We ran PBEsol on a Ni-for-Co substitution (11-fold site) in Co2 Cu1 Sn2 (space group #13) (substituted fraction x = 1/12) (remark: doubtful: it relaxed to a cell whose proportions differ from the given one's by over 8%) and found that its ΔE_sub is -0.3 eV.